Calculated properties

DFT (LDA) predicts that Mo4MgCa3O16 in C2, #5 (+4.5% shear strain between [001] and [010]) has a computed E_g of 2.79 eV.
PBEsol+DMFT gives Fe2CuInS4 in I-42m, #121 (on the lattice of InCuFe2Se4) a computed E_g of 0.00 eV.
PBEsol+DMFT predicts that VMoTe4 in P-3m1, #164 (-1% biaxial strain in the (0001) plane) has a computed E_g of 0.00 eV.
rVV10 gives Mn2SrO8 in P-3m1, #164 a computed E_g of 1.45 eV.
DFT-HSE06 gives Ge2SeTe in Cm a computed E_g of 0.95 eV.
DD-RSH-CAM gives As2SO2 in P1, #1 (P1 order with 67% unlike pairs) a computed E_g of 4.82 eV.
DFT (LDA) predicts that ZnPb2O3 in P-3m1, #164 has a computed E_g of 0.00 eV.
evGW0@r2SCAN gives BiSr2CsO5 in Immm, #71 (on the lattice of RbSr2BiO5) a computed E_g of 3.47 eV.
OFR2 gives WRu4 in I4/m (on the lattice of WAl4) a computed E_g of 0.00 eV.
DFT (LDA) predicts that C12H14Cl2N2O8 in P-1, #2 (at 3 GPa) has a computed E_g of 3.21 eV.
DFT-HSE06 predicts that Ga2PdPtZr2 in P-6m2, #187 has a computed E_g of 0.00 eV.
v2-sregTM gives MgSr2BaSb2O in I4mm, #107 a computed E_g of 1.12 eV.